DFT results

At the DFT-LDA level, Pt2InAs [Pmn21] shows a θ_D from the mean sound velocity of 226.5 K.